Simulation summary

[r²SCAN] Ir3 La1 Ni2 (No. 8) (remark: the magnetic order is undecided): largest local moment = 0.37 μB, saturation magnetic polarisation Js = 0.12 T, abs(P(EF)) = 18 %, min(E_non-FM) − EFM = 1 meV per magnetic atom